| Compound | Space group | Case | Method | Shortest Rh–Rh bond length at peak stress among bonds present in the unstrained crystal [Å] | max. Rh-Rh interatomic distance at max. stress (zero-strain neighbor list) [Å] |
|---|---|---|---|---|---|
| Rh | Fm-3m | under a constant hydrostatic pressure of 8 GPa, in shear on (111) along [11-2], other stresses relaxed, stress and strain counted from the hydrostatic state | DFT-r2SCAN | 2.62 | 2.86 |